Task: estimate the BEEF-vdW result for Pd2CoNiSb8 in P-1 (-0.75% biaxial strain in the (001) plane).
Answer: D(E) averaged from about 0.4 eV below to about 0.4 eV above EF 0.460 states/eV per atom